DFT results

formula, space group, theory, calculated energy gap for the semiconducting spin direction [eV]
Ba2MgTaO6, Fm-3m, r²SCAN, 5.01
Na₂MnTiS₄, P2/m, r²SCAN, 1.18
BiCu₃Mn₄O₁₂, Im3̄, r2SCAN+U, 2.46
Rb2UPuSe4, P2/m, r2SCAN+rVV10, 2.93
Ca₃CeTi₄O₁₂, Pm, r2SCAN+U, 0.98
PaTcO₅, C2/c, r²SCAN, 2.06
YZnF6, Fm-3m, r²SCAN, 8.01
Ba2EuO4, I4/mmm, r²SCAN, 4.38
Ti₂Co₃Si₂, R3m, r²SCAN, 1.24
NaPu₄Br₁₀, I4/m, r2SCAN+rVV10, 4.76
Cr₄PuSe₈, R3̄m, r²SCAN, 1.33
CoPdO₄, P2₁/c, r2SCAN+U, 0.93